{"formula": "monoclinic AuSbO3", "sg": "C2/m", "xc": "r2SCAN", "percent change of axes for 1 percent of volume (a)": 0.32, "percent change of axes for 1 percent of volume (b)": 0.37, "percent change of axes for 1 percent of volume (c)": 0.47}
{"formula": "hexagonal SmMgIn", "sg": "P-62m", "xc": "r2SCAN", "percent change of axes for 1 percent of volume (a)": 0.35, "percent change of axes for 1 percent of volume (c)": 0.29}
{"formula": "hexagonal Hf", "sg": "P63/mmc", "xc": "r2SCAN", "percent change of axes for 1 percent of volume (a)": 0.32, "percent change of axes for 1 percent of volume (c)": 0.37}
{"formula": "SrCuP", "sg": "P63/mmc", "xc": "r2SCAN", "percent change of axes for 1 percent of volume (a)": 0.27, "percent change of axes for 1 percent of volume (c)": 0.45}
{"formula": "orthorhombic Zn2(SeO3)F2", "sg": "Pnma", "xc": "r2SCAN", "percent change of axes for 1 percent of volume (a)": 0.35, "percent change of axes for 1 percent of volume (b)": 0.22, "percent change of axes for 1 percent of volume (c)": 0.42}
{"formula": "BaZnO2", "sg": "P3121", "xc": "r2SCAN", "percent change of axes for 1 percent of volume (a)": 0.32, "percent change of axes for 1 percent of volume (c)": 0.37}
{"formula": "tetragonal Ag2PdF6", "sg": "P42/mnm", "xc": "r2SCAN", "percent change of axes for 1 percent of volume (a)": 0.50, "percent change of axes for 1 percent of volume (c)": 0.00}
{"formula": "Sr4Zn3F14", "sg": "P-62m", "xc": "r2SCAN", "percent change of axes for 1 percent of volume (a)": 0.37, "percent change of axes for 1 percent of volume (c)": 0.27}